Computed values

1. NbCr2SeS5 (Cm, No. 8): HSE net spin moment 0.59 μB per atom